r2SCAN+rVV10 gives a Se atom (in HSe; bonded to H, and to Si and Ti of the surface) of reacted H2Se (split into HSe (on Si and Ti) and H (on Si and Ti)) on clean C54 TiSi<sub>2</sub>(001) surface (0.64 nm⁻² coverage) (remark: the thin slab distorts; the surface is metastable, as it has a lower form; other products may be lower) a d_Se-H of 1.48 Å, an interatomic distance of the Se-Si bond (adsorbate to substrate) of 2.52 Å, an interatomic distance of the Se-Ti bond (adsorbate to substrate) of 2.69 Å and a height h above the top non-H atom of the adsorbate-free slab of 2.2 Å.